Calculated properties

G0W0@r²SCAN + r²SCAN+rVV10 relaxation energies predicts that Ba on Al's site in Al4Sb3As (P-43m) (an ordered alloy) (remark: not converged with the cell's size; spin-orbit coupling matters here, and is left out; not checked against measurements) has a (+/0) defect level above the top of the valence band of 0.22 eV.
DFT (PBEsol) predicts that the band of the Si-O stretch of OH bonded to Si (mixed with the bend of OH bonded to Si; motion of the slab's own bonds; the higher in wavenumber of 2 such; one mode per cell) at the reacting site before the step O-H* + Hf(NMe2)4 → O-Hf(NMe2)3* + HNMe2 on Si$_{0.5}$Ge$_{0.5}$(100), dimers OH-terminated on Si and H-terminated on Ge, alternating sides along the row (1.2 nm² cell) (remark: one random arrangement of the alloy) has a harmonic frequency of 856 cm-1.
DD-PBE0 on HSE06 geometries gives F on O's site next to La on Hf's site in monoclinic HfO2 (P21/c) (charge +1, spin 1/2, on the O site with 3 Hf at a mean 2.08 Å, about C1 symmetry, nucleus: Hf with 7 O at 2.01 to 2.32 Å, 2.11 Å from the atom with the most spin) (remark: the isotropic part lacks core polarization) a ¹⁷⁷Hf isotropic hyperfine parameter a$_{iso}$ of -23.4 MHz and a ¹⁷⁷Hf anisotropic hyperfine parameter b (A∥ = a + 2b) of 1.21 MHz.
HSE06 hybrid DFT gives C incorporated on the O sublattice in monoclinic ZrO$_{2}$ (on the O site with 4 Zr neighbours at a mean 2.21 Å, net spin 1 μB at charge -1 and 0 μB at charge -2) (remark: one charge is never the lowest (negative U); the host also self-traps holes; such barriers missed their lab check, and real ones can be far lower) a hole capture barrier from Marcus theory (initial charge state -2) of 0.92 eV.
DD-PBE0 on HSE06 geometries predicts that C on N's site next to Y on Al's site in wurtzite AlN (P63mc) (charge 0, spin 1/2, about C3v symmetry, nucleus: Al with 4 N at 1.88 to 1.89 Å, 4.19 Å from the atom with the most spin, mean of 6 alike) has a ²⁷Al quadrupolar coupling constant of 1.17 MHz and a Voronoi spin population of the atom of 0.002 electrons.
r2SCAN meta-GGA gives Sc incorporated on the Y sublattice in rhombohedral YOF a number of unpaired electrons in the 0 charge state of 0.0, a number of unpaired electrons in the -1 charge state of 1, a number of unpaired electrons in the -2 charge state of 0.0 and a m$_{loc}$(Sc), q = -1, PAW-sphere projection of 0.29 μ_B.
transition-state theory on PBE0-D3(BJ) on r²SCAN+rVV10 geometries predicts that one N2 molecule in amorphous SnO2 (remark: not checked against measurements; a learned potential made the glass; for the intact gas, which may also react with the glass; uncertain by an order of magnitude or more; a real film may be far more permeable; in some cells a lower path may be missing, or what the saddle joins is unconfirmed, or the top is approximate, as no saddle converged) has a lg P at 25 °C (permeability P in mol/(m·s·Pa), dilute permeant, median over 5 cells) of -98.9, a lg P at 200 °C (permeability P in mol/(m·s·Pa), dilute permeant, median over 5 cells) of -68.2 and a lg P at 400 °C (permeability P in mol/(m·s·Pa), dilute permeant, median over 5 cells) of -52.6.
HSE06 ΔSCF on r²SCAN+rVV10 geometries predicts that an O atom (bonded to O, and to N of the surface) of intact adsorbed O3 on bare GaN (10$\bar{1}$0) substrate (coverage 1.01 per nm²) (remark: not checked against measurements; at best metastable, as a reacted form is lower; less sure, as electrons probably drifted into a level that the hole pulls down) has an O 1s binding energy shift relative to O bonded to O in gas-phase O$_{3}$ of -3.72 eV.
PBEsol ΔSCF on r²SCAN geometries gives an O atom (bonded to 1 Ti at 2.00 Å and 2 Hf at 2.00 to 2.04 Å; 4.1 Å from the defect's centre; 2.0 Å into the amorphous HfO2 from the electrode's outer plane) at a C vacancy (2.0 Å into the electrode from the electrode's outer plane) in a stack of amorphous HfO2 between Ti3AlC(001) electrodes (remark: atoms' shifts narrowly missed their lab check; one small model of the interface; the stack's own moments are left out) an O 1s core-level shift relative to the same atom in the defect-free structure of -0.01 eV, an O 1s binding-energy shift excluding final-state screening, vs. the same atom with no defect of 0.03 eV and an O 1s chemical shift due to final-state effects, relative to the same atom in the defect-free system of -0.04 eV.
binary-encounter-Bethe (BEB) theory on G0W0 levels//ωB97X-D3(BJ) gives gaseous PbH3 (name: lead trihydride) (remark: not checked against measurements; too low, as an outer core shell is left out) an electron energy at the ionization cross section maximum of 50 eV.
LAK on r²SCAN geometries gives rutile GeO2 (P42/mnm) with Cl on 1.04% of the O sites (7.5×10²⁰ cm⁻³) (periodic array of neutral dopants, at the undoped r2SCAN lattice, no spin-orbit coupling) (remark: not checked against measurements) an E$_{F}$ − E$_{C}$ (rigid-band approximation, undoped host at the same electron concentration) of 0.874 eV and a density of states at E$_{F}$ with the host bands unperturbed and E$_{F}$ shifted to give the same electron concentration of 1.6e+21 per eV per cm³.
B3LYP-D4/C-PCM gives the third transition state in the aqueous oxidation of the Ga-As bond of Ga(OH)2(H2O)-AsH2 (a cluster model of GaAs) by HO2⁻ (3 further explicit waters, etchant at 1 mol/L, multistep oxidation; at this point: Ga-O forms) a Ga(central)–As(leaving) bond length of 2.545 Å, an imag. freq. (abs. value) of 84 cm-1, a length of the forming Ga–O bond of 2.654 Å and an angle of the bond being formed to the leaving-group bond of 178 °.
TASK on r²SCAN geometries predicts that GaP (F-43m) with Ge on 1.56% of the Ga sites (3.9×10²⁰ cm⁻³) (periodic array of neutral dopants, at the undoped r2SCAN lattice, no spin-orbit coupling) (remark: not checked against measurements; its carriers are neither clearly free nor bound; the conduction band edge is ill-defined) has a doping-induced shift ΔE of the lowest sublevel of the split CB edge for minority-spin electrons of -0.163 eV, a spectral weight of the lowest minority-spin CBM-derived level of 34 %, a ΔE$_{CBM}$ (doped − undoped, 2nd-lowest sublevel, minority spin) of 0.028 eV and a minority-spin spectral weight carried by the second-lowest level arising from the splitting of the conduction band minimum (CBM) of 57 %.
transition-state theory on r²SCAN+rVV10 with PBEsol's prefactor predicts that a lone Ti atom adsorbed on Pt(111) with both in-plane lattice constants expanded by 3% (remark: not checked against measurements; the slab's magnetism may be an artefact; the prefactor is assumed, and may be tenfold off) has a rate constant k$_{ex}$(25 °C) per path for exchange with a surface atom of 1.4 s⁻¹, a rate constant k$_{ex}$(100 °C) per path for exchange with a surface atom of 470 s⁻¹, a rate constant k$_{ex}$(250 °C) per path for exchange with a surface atom of 340000 s⁻¹ and a rate constant k$_{ex}$(400 °C) per path for exchange with a surface atom of 1.3e+07 s⁻¹.
RPBE//rev-vdW-DF2 gives NH$_{2}$NH(ad) on an Ir(111) slab preloaded with 1.9 C5H4Et groups per nm² (1.61 nm² cell) (remark: the same calculation in rev-vdW-DF2 missed its lab check on clean surfaces; the clean surface's cell may differ in width) a coverage-induced change in adsorption energy from the clean surface (positive if weaker) of 0.45 eV.
PBEsol ΔSCF on r²SCAN+rVV10 geometries predicts that a C atom (in C12H21O5Ti; bonded to 3 H and C; C-C 1.51 Å; one of 4 alike) of the adsorbed product of the step O-Ti(C5Me5)(OMe)2* + O3 → O-Ti(OMe)2(C5Me5O3)* (earlier: Ti(C5Me5)(OMe)3 binds at O-H and loses OMe as MeOH) on α-cristobalite SiO2(101) with 4.9 single silanols per nm² (coverage 0.61 per nm²) (remark: its lab check passed, but had no case like this; the product may have lower forms) has a C 1s binding energy (referenced to the vacuum level of the adsorbate-free surface, calibrated to one measured line) of 290.17 eV.